{"compound": "CdBr₂", "system": "free-standing 2D crystal, parallel bilayer, Br-on-Br stacking", "method": "HSE06@PBE", "VBM depth below vacuum [eV]": 8.0}